Simulation summary

compound & system & theory & remark & result \\
\hline
bare Si(001)(2×1) in a four-dimer periodic model & reaction AsH3(g) → AsH2* + H* (dissociative adsorption) at the two atoms of one dimer (bare Si and bare Si), 1.18 nm² cell & rev-vdW-DF2//r2SCAN+rVV10 & not checked against measurements & reactant adsorption energy (negative if bound) -0.85 eV; reaction energy from separated reactants to product -2.29 eV \\
amorphous SiO$_2$ with a surface OH density of 4.1 nm⁻² & etch step (*O)3SiF + Cl2(g) → (*O)2SiClF + *OCl (Cl2 breaking the Si-O back bond), at the Si that starts bonded to F at 1.58, O at 1.60, O at 1.61 and O at 1.63 Å, whose 1.63 Å bond breaks, 1.45 nm² cell & r2SCAN+rVV10 & not checked against measurements; one patch of a glass that a learned potential made; one site of one small amorphous model; the reference surface relaxed to a lower form; the surface is metastable, as it has a lower form & E$_{ads}$ of the reactant (negative if bound) -0.44 eV; product energy relative to the separated reactants 0.62 eV; energy change on forming the product from the separated reactants at the most favourable site identified 0.09 eV \\